Computed values

Nb$_{2}$MoRu in Fm$\bar{3}$m, neutral N$_\text{i}$ defect, 32-site supercell by r2SCAN+D3(BJ)+SOC => density of states within about 0.4 eV of the Fermi level 0.454 states/eV per atom
CuGe3As4 in Pmn21 by HSE06 => density of states within about 0.4 eV of the Fermi level 0.161 states/eV per atom
Ba2As in I4/mmm, Pb substituting for As, 1 in 10 by HISS => density of states within about 0.4 eV of the Fermi level 0.361 states/eV per atom
AlInBi$_{4}$Se$_{8}$ in P2/m by SG4 => density of states within about 0.4 eV of the Fermi level 0.392 states/eV per atom
Ta5Ti3C8 in R3m, P substituting for C (site 2 of 8), 4.17% P by PBEsol => density of states within about 0.4 eV of the Fermi level 0.297 states/eV per atom
La$_{4}$Bi$_{3}$Te in I4/mmm by r²SCAN => density of states within about 0.4 eV of the Fermi level 0.343 states/eV per atom
SrPt3Ga2 in P6/mmm, neutral H interstitial, 36-atom cell by r2SCAN+SOC => density of states within about 0.4 eV of the Fermi level 0.281 states/eV per atom
RhPtCu$_{6}$ in P4/mmm, Pd$_\text{Rh}$ defect, sublattice concentration 1/4 by PBEsol => density of states within about 0.4 eV of the Fermi level 0.651 states/eV per atom
Ta$_{3}$V$_{4}$Sn in P4/mmm, neutral antisite vanadium on the Ta sublattice (site 1 of 3), 32-site supercell by LDA => density of states within about 0.4 eV of the Fermi level 1.191 states/eV per atom
Y$_{2}$Ni$_{4}$CuP$_{3}$ in P$\bar{4}$m2, neutral V$_\text{Y}$ defect, 40-site supercell by HSE06 => density of states within about 0.4 eV of the Fermi level 0.342 states/eV per atom
η2-AlCu in C2/m by HSE06 => density of states within about 0.4 eV of the Fermi level 0.177 states/eV per atom
MgSc$_{3}$Ru$_{2}$ in P4/mmm by TM => density of states within about 0.4 eV of the Fermi level 0.559 states/eV per atom
BaAu$_{2}$AlSn in Cmme by PBEsol => density of states within about 0.4 eV of the Fermi level 0.487 states/eV per atom
iron carbide (Fe$_{3}$C) in R$\bar{3}$c, N$_\text{C}$ defect, sublattice concentration 1/8 by PBEsol => density of states within about 0.4 eV of the Fermi level 0.921 states/eV per atom, spin polarisation near the Fermi level -33.10 %, net spin moment of the cell 41.62 μB, largest spin moment on one atom 1.785 μB
Pt4Pd3Al in C2/m, Ga substituting for Al, 1 in 4 by MS0 => density of states within about 0.4 eV of the Fermi level 0.897 states/eV per atom
ZrPd$_{6}$Bi in P4/mmm, neutral Zr$_\text{Pd}$ defect (next to 8 Pd and 4 Zr), 32-site supercell by HISS => density of states within about 0.4 eV of the Fermi level 0.399 states/eV per atom
Ga$_{7}$Al$_{7}$O$_{13}$F in R3 by r2SCAN+SOC => density of states within about 0.4 eV of the Fermi level 0.096 states/eV per atom
ScAuGa in P$\bar{6}$m2, Si$_\text{Ga}$ defect, sublattice concentration 1/12 by r²SCAN (remark: doubtful) => density of states within about 0.4 eV of the Fermi level 0.456 states/eV per atom
Ti$_{3}$Al$_{2}$ in R$\bar{3}$m, Ta$_\text{Ti}$ defect (next to 6 Al and 8 Ti), sublattice concentration 1/21 by PBEsol => density of states within about 0.4 eV of the Fermi level 0.940 states/eV per atom, spin polarisation near the Fermi level -0.56 %, net spin moment of the cell 4.667 μB, largest spin moment on one atom 0.336 μB
CoAg in P$\bar{3}$m1, Au$_\text{Ag}$ defect (site 3 of 3), Au doping level: 16.7% by r²SCAN => density of states within about 0.4 eV of the Fermi level 0.671 states/eV per atom, spin polarisation near the Fermi level -62.44 %, net spin moment of the cell 11.32 μB, largest spin moment on one atom 2.026 μB
In$_{4}$GeS$_{3}$ in I4/mmm, neutral V$_\text{In}$ defect (next to 2 Ge and 4 S), 32-site supercell by HSE06 => density of states within about 0.4 eV of the Fermi level 0.183 states/eV per atom
TaZnAl$_{2}$ in P4/mmm, neutral V$_\text{Ta}$ defect, 32-site supercell by PBEsol => density of states within about 0.4 eV of the Fermi level 0.324 states/eV per atom
Ti$_{6}$Zn$_{7}$ in R$\bar{3}$m by r²SCAN => density of states within about 0.4 eV of the Fermi level 0.661 states/eV per atom, spin polarisation near the Fermi level 2.03 %, largest spin moment on one atom 1.250 μB
Zr$_{8}$C$_{3}$N$_{5}$ in Cm, neutral V$_\text{N}$ defect (site 4 of 5), 48-site supercell by r²SCAN (remark: doubtful) => density of states within about 0.4 eV of the Fermi level 0.252 states/eV per atom
Ti$_{2}$InN in P6$_{3}$/mmc, Se$_\text{N}$ defect, sublattice concentration 1/8 by r2SCAN+SOC => density of states within about 0.4 eV of the Fermi level 0.549 states/eV per atom
Ni5Al in Cmmm, Pt substituting for Ni (site 2 of 3), 1 in 30 by r²SCAN => density of states within about 0.4 eV of the Fermi level 0.830 states/eV per atom, spin polarisation near the Fermi level -53.43 %, net spin moment of the cell 13.29 μB, largest spin moment on one atom 0.558 μB
Pt$_{4}$SSe$_{7}$ in P3m1, P$_\text{Se}$ defect (site 1 of 7), sublattice concentration 1/21 by rVV10 => density of states within about 0.4 eV of the Fermi level 0.272 states/eV per atom
PdNiCuSn in Pmmm, Ag substituting for Pd, 12.5% Ag by HSE06 => density of states within about 0.4 eV of the Fermi level 0.317 states/eV per atom
Ag$_{3}$Sn in I4/mmm, Cd$_\text{Ag}$ defect (site 1 of 2), sublattice concentration 1/24 by r2SCAN+SOC => density of states within about 0.4 eV of the Fermi level 0.287 states/eV per atom
BiGaSnTe in R3m by HSE06+D3(BJ) => density of states within about 0.4 eV of the Fermi level 0.048 states/eV per atom
IrAl$_{3}$ in P6$_{3}$/mmc, Sn$_\text{Ir}$ defect, Sn doping level: 25% by HSEsol => density of states within about 0.4 eV of the Fermi level 0.154 states/eV per atom
Zr$_{6}$MoAg in C2/m by r2SCAN+SOC => density of states within about 0.4 eV of the Fermi level 1.027 states/eV per atom